First-principles data

| Crystal | Symmetry | Case | Method | Remark | Result |
|---|---|---|---|---|---|
| LaMgIrIn₃ | Pmma, No. 51 | - | r2SCAN | - | field gradient Vzz (La) -7.78 ×10²¹ V/m² |
| TiHg | P4/mmm | - | r2SCAN | - | mean field temperature 344 K; fastest magnon speed 5.8 km/s |
| Pb₃Ti₂O₇ | I4/mmm, No. 139 | conduction electrons | HSE06 with spin–orbit coupling | - | Seebeck coefficient at 300 K (doping 1e+18 per cm³) -565 μV/K; Seebeck coefficient at 300 K (doping 1e+19 per cm³) -366 μV/K; Seebeck coefficient at 300 K (doping 1e+20 per cm³) -170 μV/K; Seebeck coefficient at 300 K (doping 1e+21 per cm³) -48 μV/K |
| YAu₂Zn₄ | Cmmm, No. 65 | 197Au Mössbauer spectroscopy | r2SCAN | - | quadrupole splitting (Au) -1.74 mm/s; field gradient Vzz (Au) -16.3 ×10²¹ V/m²; field gradient's asymmetry (Au) 0.14 |
| LaAuS2 | Pbcm | 197Au Mössbauer spectrum | r2SCAN | - | quadrupole splitting (Au) 4.88 mm/s; field gradient Vzz (Au) 41.9 ×10²¹ V/m²; field gradient's asymmetry (Au) 0.79 |
| Hf6IrIn2 | P-62m | 193Ir Mössbauer spectrum | r2SCAN | - | quadrupole splitting (Ir) 7.98 mm/s; field gradient Vzz (Ir) 51.7 ×10²¹ V/m²; field gradient's asymmetry (Ir) 0.00 |
| Pd₅Pt₂Au₂ | P1̄, No. 2 | - | r2SCAN | - | field gradient Vzz (Pt) 2.88 ×10²¹ V/m²; field gradient's asymmetry (Pt) 0.50; field gradient Vzz (Au) 0.91 ×10²¹ V/m²; field gradient's asymmetry (Au) 0.96; quadrupole coupling size (Au) 12.1 MHz; highest NQR line (Au) 6.90 MHz |
| Nb₄AuZnC₂ | P6̄m2, No. 187 | - | r2SCAN | - | field gradient Vzz (Au) -38.0 ×10²¹ V/m²; field gradient's asymmetry (Au) 0.00; quadrupole coupling size (Au) 503 MHz; highest NQR line (Au) 251 MHz |
| ordered In₁.₇₅Ga₀.₂₅O₃ | C2/c, No. 15 | Ga self-interstitial, growth conditions most conducive to defect formation | r2SCAN with HSE06 band edges | further charges may be stable | formation energy with Fermi level at valence band top (charge +1) 0.80 eV |
| cesium nickel hexacyanoferrate(II) | Fm3̄m, No. 225 | temperature: 300 K | r2SCAN | - | four phonon percent of heat carrying phonons scattering 16; tunnelling percent of conductivity 15 |
| HfSnSi₂O₇ | C2, No. 5 | Hf-site vanadium | r2SCAN with HSE06 band edges | - | transition level above valence band (+1/0) 0.76 eV; transition level below conduction band (+1/0) 3.40 eV; transition level above valence band (0/-1) 1.22 eV; transition level below conduction band (0/-1) 2.95 eV; transition level above valence band (-1/-2) 2.45 eV; transition level below conduction band (-1/-2) 1.72 eV |
| MoCr2B4 | Immm | - | r2SCAN with spin–orbit coupling | - | magnetic anisotropy constant 0.065 MJ/m³; magnetic anisotropy energy 0.012 meV per magnetic atom |
| Fe₃Te₃O₉(TeO₃) | P2₁/c, No. 14 | - | r2SCAN | - | Neel temperature 60 K; mean field temperature 244 K; magnon bandwidth 29 meV; fastest magnon speed 7.9 km/s; slowest magnon speed 0.73 km/s |
| BaZnAsF | P4/nmm | O on F's site, in the growth that favours it most | r2SCAN with HSE06 band edges | - | formation energy with Fermi level in mid gap 0.20 eV |
| monoclinic CaGe₂O₅ | - | Ge-site Mn, Wyckoff position 4e at (0, 0.69, 0.25) | r2SCAN with HSE06 band edges | - | transition level above valence band (+1/0) 2.33 eV; transition level below conduction band (+1/0) 2.30 eV; transition level above valence band (0/-1) 2.94 eV; transition level below conduction band (0/-1) 1.69 eV; transition level above valence band (-1/-2) 3.95 eV; transition level below conduction band (-1/-2) 0.67 eV |
| MgFe₆Ge₆ | P6/mmm, No. 191 | - | r2SCAN with spin–orbit coupling | - | magnetic anisotropy constant -0.56 MJ/m³; magnetic anisotropy energy -0.10 meV per magnetic atom |